Calculated properties

* B at the Σ = 17 (410)[001] symmetric tilt boundary in face-centered cubic Cu, 1.26 solute atoms/nm²: DFT (r2SCAN) (remark: this method missed its lab check) segregation energy from its most stable site in bulk Cu (negative if bound) (most stable site) -1.56 eV
* Ru diffusion along the coincidence interface of Cu(111) with Ti-terminated TiN(111), matched at 4:3 surface cells, rotated by 30°, TiN strained by -2.4% and -2.4%: DFT (r2SCAN) (remark: this method missed its lab check; an idealized interface; may depend on the cell's width) segregation energy from its most stable site in bulk Cu (negative if bound) -1.01 eV
* Mg diffusion along the coincidence interface of Cu(111) with β-Si3N4(0001), lattices matched 9:1 by surface cells, in-plane rotation 0°, Si3N4 lattice strained to fit by -0.3% and -0.3%: DFT (r2SCAN) (remark: this method missed its lab check; an idealized interface; may depend on the cell's width) segregation energy from its most stable site in bulk Cu (negative if bound) -0.78 eV